Crystal  Symmetry  Method  Result
orthorhombic Y4SO5  P2_12_12  MACE-MPA-0 (machine-learned potential)  maximum zone-centre vibrational frequency of the computational cell 554.2 cm^-1
ZnHg3Te4  P-43m  GGA-PBEsol  maximum zone-centre vibrational frequency of the computational cell 167.2 cm^-1; energy of mixing ΔE_mix (reference states: HgTe and ZnTe, both in space group F-43m) 8.314 meV atom⁻¹
monoclinic Hf2Zr2TaNbN6  C2  SevenNet-0 (machine-learned potential)  maximum zone-centre vibrational frequency of the computational cell 540.3 cm^-1; energy of mixing ΔE_mix (reference states: HfZrNbN3 and HfZrTaN3, both in space group Imm2) -2.519 meV atom⁻¹
zinc-blende BeS  F-43m  BLYP  maximum zone-centre vibrational frequency of the computational cell 631.0 cm^-1